* WC-type tungsten mononitride, strained +1.8% in shear between [11̄00] and [112̄0]: r²SCAN DOS near EF (about ±0.2 eV) 0.494 states/eV per atom, average Fermi velocity 7.362 10⁵ m/s, E_strained − E_unstrained 2.623 meV per atom, shear stress τ 4.574 GPa
* IrCo₂AlGa₂ (No. 107): r²SCAN E_f -0.42 eV per atom
* α-bismuth, +1.5% strain applied along the [11̄00] axis: PET-OMat-S (machine-learned potential) (remark: without LO-TO splitting) ω_max(Γ) 95 1/cm [observed: unstrained Bi (rhombohedral, R-3m): highest zone-centre phonon = 100 cm⁻¹ (inelastic neutron scattering)]
* ScRhPtIn (No. 119): GGA-PBEsol intrinsic resistivity at 300 K 8.3 μΩ-cm
* V₃NbC₂N₂ (No. 25): GGA-PBEsol mean atomic volume 9.3 Å3/atom
* cubic BAs (F-43m), +0.8% uniaxial strain along [110]: HSE06 calculated minimum direct energy gap 4.046 eV, E_strained − E_unstrained 0.861 meV per atom, uniaxial tensile stress (negative in compression) 2.567 GPa [observed: unstrained BAs (F-43m): smallest direct gap = 4.12 eV (298 K, ellipsometry)]
* Cs₂PdCl₄ (cesium tetrachloropalladate(II)) (No. 123): GGA-PBEsol (remark: doubtful) κl,avg (300 K) 0.525 W/m·K, κL perpendicular to c at room temperature 0.476 W/m·K, lattice thermal conductivity (κxx + κyy + κzz)/3 at room temperature with one isotope per element 0.522 W/m·K
* RbK₂LaBr₆ (No. 146), (0001) biaxial strain, ε = +1%: r²SCAN static εr 5.3
* Hf₂MoAu (No. 225): GGA-PBEsol DOS near EF (about ±0.2 eV) 0.761 states/eV per atom, average Fermi velocity 4.211 10⁵ m/s, G_VRH 59.18 GPa, Hill Young's modulus EH 159.4 GPa, C11 226.1 GPa, C12 147.2 GPa
* Cu₂AlBS₄ (No. 82): SCAN calculated minimum direct energy gap 2.171 eV
* In3Al2P2Sb3 (R3m), -1.5% uniaxial strain along [1-100]: r²SCAN lowest ω_opt(Γ) (< 0 if imaginary) 27.30 1/cm
* Sc2Se3 (Pnma): HISS calculated minimum direct energy gap 1.078 eV, hole effective mass (harmonic mean over directions) 0.632 m₀ [observed: Sc2Se3 (Fddd): band gap = 2.13 eV]
* ordered Cd₀.₂₅Zn₀.₇₅WO₄ (No. 3), (100) biaxial strain, ε = -1%: GGA-PBEsol mean atomic volume 11.2 Å3/atom
* ordered Ba₀.₅Ca₀.₅Si₂ (No. 164): rSCAN DOS near EF (about ±0.2 eV) 0.215 states/eV per atom
* Nb8Cu3Ag (I4mm): LDA (remark: doubtful: it includes the strain energy of another functional's geometry) excess enthalpy over a mechanical mixture of P4/nmm Nb₂Cu and P4/nmm Nb₂Ag 12.39 meV per atom
* Ag₂CuSbTe₄ (No. 121): PET-OMAD-S (machine-learned potential) (remark: without LO-TO splitting) ω_max(Γ) 176 1/cm
* ordered TiTa₀.₅Nb₀.₅C₂ (No. 47): PET-OMAD-S (machine-learned potential) compression modulus 263 GPa
* ordered RbLiMg₀.₅Zn₀.₅Se₂ (No. 21): r²SCAN (remark: without LO-TO splitting) ω_max(Γ) 424 1/cm
* Rh₂In₂Sn (No. 164), (0001) biaxial strain, ε = -3%: LDA DOS near EF (about ±0.2 eV) 0.417 states/eV per atom
* low-pressure magnesium boron nitride, (0001) biaxial strain, ε = -0.75%: HSE06 strain perpendicular to the (0001) plane 0.359 %
* NbIrCo₂ (No. 123), +1.6% biaxial (110) strain at constant perpendicular cell length: LDA calculated Eg 0.00 eV
* K₂RbBiF₆ (No. 146): MACE-MPA-0 (machine-learned potential) mean atomic volume 22.6 Å3/atom
* rock-salt magnesium selenide (No. 225), 3 GPa: PET-OMAD-S (machine-learned potential) κl,avg (300 K) 14.51 W/m·K, lattice thermal conductivity (κxx + κyy + κzz)/3 at room temperature with one isotope per element 15.13 W/m·K
* MoSiGe (P3212), at 9 GPa: optB88-vdW (remark: doubtful: the gap is so narrow that the bands may be crossed or inverted) calculated Eg 0.03 eV
* TaFePtPd (No. 119): HSEsol mean atomic volume 14.6 Å3/atom
* TaNiP (No. 187), constrained to the HfNiP lattice: r²SCAN net spin moment 0.00 μB per atom
* ordered Ba₀.₅Sr₀.₅Cu₂O₃ (No. 12): HSE06 elastic Debye temperature θD 392.8 K
* TlBiS₂ (thallium bismuth sulfide) (No. 160): DD-r2SCANH calculated Eg 1.20 eV [observed: TlBiS2 (R-3m): band gap = 0.4 eV]
* K₂Ba₂GaBO₆ (No. 8): HSE06 average distance d_avg from B to the 3 nearest atoms 1.390 Å, average distance d_avg from Ga to the 3 nearest atoms 1.752 Å
* ordered NaInSe₀.₅Te₁.₅ (No. 5): DD-RSH-CAM calculated minimum direct energy gap 2.606 eV
* LiZnBiF₆ (No. 143): GGA-PBEsol lowest ω_opt(Γ) (< 0 if imaginary) 33.90 1/cm, average electronic part of the relative permittivity 3.134, direction-averaged n(0) 1.770, birefringence n∥ − n⊥ relative to the optic axis 0.018
* Rb6Te2SeS (P3): r²SCAN calculated Eg 1.75 eV